Computed values

1. GeO (germanium monoxide) (space group I4/m, No. 87): r²SCAN+rVV10 shifted to the HSE06 gap refractive index extrapolated to infinite wavelength 2.27, optical permittivity ε_opt 5.14, n at 589 nm 2.45, optical birefringence (λ → ∞) 0.200, optical anisotropy Δn (589 nm) 0.222, optical absorption edge at 1 μm⁻¹ (direct transitions only) 2.52 eV; vs measured: GeO (amorphous): refractive index 1.78
2. Li4CuWO6 (space group C2, No. 5): r²SCAN shifted to the HSE06 gap refractive index extrapolated to infinite wavelength 1.99, optical permittivity ε_opt 3.96, n at 589 nm 2.04, optical birefringence (λ → ∞) 0.153, optical anisotropy Δn (589 nm) 0.176, V-number 30
3. SrAg2SnSe2S2 (space group C2): r²SCAN+rVV10 shifted to the HSE06 gap refractive index extrapolated to infinite wavelength 2.61, optical permittivity ε_opt 6.82, n at 589 nm 2.92, optical birefringence (λ → ∞) 0.245, optical anisotropy Δn (589 nm) 0.394, optical absorption edge at 1 μm⁻¹ (direct transitions only) 2.08 eV
4. Na2B2Se7 (space group C2/c, No. 15): r²SCAN shifted to the HSE06 gap refractive index extrapolated to infinite wavelength 2.39, optical permittivity ε_opt 5.73, n at 589 nm 2.59, optical birefringence (λ → ∞) 0.455, optical anisotropy Δn (589 nm) 0.638, optical absorption edge at 1 μm⁻¹ (direct transitions only) 2.73 eV
5. SrAl2Te4 (space group P4/nbm, No. 125): r²SCAN+rVV10 shifted to the HSE06 gap refractive index extrapolated to infinite wavelength 2.61, optical permittivity ε_opt 6.82, n at 589 nm 2.84, optical birefringence (λ → ∞) 0.195, optical anisotropy Δn (589 nm) 0.257, optical absorption edge at 1 μm⁻¹ (direct transitions only) 3.05 eV
6. V4MoSe10 (space group R3m, No. 160): r²SCAN+rVV10 shifted to the HSE06 gap refractive index extrapolated to infinite wavelength 3.95, optical permittivity ε_opt 15.6, n at 589 nm 3.85, optical birefringence (λ → ∞) 0.862, optical anisotropy Δn (589 nm) 0.926, optical absorption edge at 1 μm⁻¹ (direct transitions only) 0.73 eV
7. MgZnS2 (space group Cm, No. 8): r²SCAN shifted to the HSE06 gap refractive index extrapolated to infinite wavelength 2.12, optical permittivity ε_opt 4.49, n at 589 nm 2.19, optical birefringence (λ → ∞) 0.022, optical anisotropy Δn (589 nm) 0.027, V-number 22
8. KGaH4 (space group P42/nmc): r²SCAN shifted to the HSE06 gap refractive index extrapolated to infinite wavelength 1.63, optical permittivity ε_opt 2.64, n at 589 nm 1.66, optical birefringence (λ → ∞) 0.005, optical anisotropy Δn (589 nm) 0.006, V-number 31
9. K3NpO4 (space group P2/c, No. 13): r²SCAN shifted to the HSE06 gap refractive index extrapolated to infinite wavelength 1.79, optical permittivity ε_opt 3.21, n at 589 nm 1.83, optical birefringence (λ → ∞) 0.129, optical anisotropy Δn (589 nm) 0.149, V-number 23
10. MnO(SO4) (space group C2/c, No. 15): r²SCAN+U shifted to the HSE06 gap refractive index extrapolated to infinite wavelength 2.19, optical permittivity ε_opt 4.81, n at 589 nm 2.42, optical birefringence (λ → ∞) 0.443, optical anisotropy Δn (589 nm) 0.503, optical absorption edge at 1 μm⁻¹ (direct transitions only) 2.19 eV
11. K2CuP3S9 (space group P21/c, No. 14): r²SCAN+rVV10 shifted to the HSE06 gap refractive index extrapolated to infinite wavelength 2.18, optical permittivity ε_opt 4.75, n at 589 nm 2.28, optical birefringence (λ → ∞) 0.058, optical anisotropy Δn (589 nm) 0.083, V-number 15
12. Cs2RbScBi2 (space group Ibam, No. 72): r²SCAN+rVV10 shifted to the HSE06 gap refractive index extrapolated to infinite wavelength 2.65, optical permittivity ε_opt 7.02, n at 589 nm 3.54, optical birefringence (λ → ∞) 0.213, optical anisotropy Δn (589 nm) 0.543, optical absorption edge at 1 μm⁻¹ (direct transitions only) 1.39 eV
13. PdN2F3 (space group C2/m, No. 12): r²SCAN+rVV10 shifted to the HSE06 gap refractive index extrapolated to infinite wavelength 2.09, optical permittivity ε_opt 4.35, n at 589 nm 2.47, optical birefringence (λ → ∞) 0.895, optical anisotropy Δn (589 nm) 1.656, optical absorption edge at 1 μm⁻¹ (direct transitions only) 2.66 eV
14. SrSe3 (space group P21, No. 4): r²SCAN+rVV10 shifted to the HSE06 gap refractive index extrapolated to infinite wavelength 3.16, optical permittivity ε_opt 9.97, n at 589 nm 4.72, optical birefringence (λ → ∞) 0.913, optical anisotropy Δn (589 nm) 2.397, optical absorption edge at 1 μm⁻¹ (direct transitions only) 1.90 eV
15. K4Zr5O12 (space group P-3m1, No. 164): r²SCAN shifted to the HSE06 gap refractive index extrapolated to infinite wavelength 1.92, optical permittivity ε_opt 3.67, n at 589 nm 1.95, optical birefringence (λ → ∞) 0.004, optical anisotropy Δn (589 nm) 0.005, V-number 36
16. Fr2LiTlF6 (space group Fm-3m, No. 225): r²SCAN shifted to the HSE06 gap + spin-orbit coupling refractive index extrapolated to infinite wavelength 1.63, optical permittivity ε_opt 2.67, n at 589 nm 1.65, V-number 49, optical absorption edge at 1 μm⁻¹ (direct transitions only) 4.80 eV, calculated excess of the optical onset over the energy gap 0.16 eV
17. K3TmF6 (space group P21/c): r²SCAN shifted to the HSE06 gap refractive index extrapolated to infinite wavelength 1.40, optical permittivity ε_opt 1.95, n at 589 nm 1.40, optical birefringence (λ → ∞) 0.004, optical anisotropy Δn (589 nm) 0.004, V-number 100
18. HfHTeCl (space group R3m, No. 160): r²SCAN+rVV10 shifted to the HSE06 gap refractive index extrapolated to infinite wavelength 2.87, optical permittivity ε_opt 8.24, n at 589 nm 3.28, optical birefringence (λ → ∞) 0.388, optical anisotropy Δn (589 nm) 0.703, optical absorption edge at 1 μm⁻¹ (direct transitions only) 2.55 eV
19. UOBr4 (space group I4/m, No. 87): r²SCAN+rVV10 shifted to the HSE06 gap refractive index extrapolated to infinite wavelength 2.19, optical permittivity ε_opt 4.80, n at 589 nm 2.42, optical birefringence (λ → ∞) 0.305, optical anisotropy Δn (589 nm) 0.453, optical absorption edge at 1 μm⁻¹ (direct transitions only) 2.48 eV
20. C10H23NO4 (space group P-1, No. 2): r²SCAN+rVV10 shifted to the HSE06 gap refractive index extrapolated to infinite wavelength 1.63, optical permittivity ε_opt 2.67, n at 589 nm 1.66, optical birefringence (λ → ∞) 0.154, optical anisotropy Δn (589 nm) 0.171, V-number 41
21. Li3GdAs2 (space group P-3m1): r²SCAN shifted to the HSE06 gap refractive index extrapolated to infinite wavelength 3.28, optical permittivity ε_opt 10.7, n at 589 nm 4.35, optical birefringence (λ → ∞) 0.026, optical anisotropy Δn (589 nm) 0.964, optical absorption edge at 1 μm⁻¹ (direct transitions only) 1.56 eV
22. K3BaI4 (space group P63/mmc, No. 194): r²SCAN+rVV10 shifted to the HSE06 gap refractive index extrapolated to infinite wavelength 2.10, optical permittivity ε_opt 4.42, n at 589 nm 1.33, optical birefringence (λ → ∞) 0.173, optical anisotropy Δn (589 nm) 0.474, optical absorption edge at 1 μm⁻¹ (direct transitions only) 1.28 eV
23. LiTlY2Cl8 (space group P2/m, No. 10): r²SCAN+rVV10 shifted to the HSE06 gap refractive index extrapolated to infinite wavelength 1.80, optical permittivity ε_opt 3.24, n at 589 nm 1.84, optical birefringence (λ → ∞) 0.072, optical anisotropy Δn (589 nm) 0.081, V-number 30
24. RbPuGeTe3 (space group P21/m, No. 11): r²SCAN+rVV10 shifted to the HSE06 gap refractive index extrapolated to infinite wavelength 2.84, optical permittivity ε_opt 8.06, n at 589 nm 3.12, optical birefringence (λ → ∞) 0.590, optical anisotropy Δn (589 nm) 0.668, optical absorption edge at 1 μm⁻¹ (direct transitions only) 1.34 eV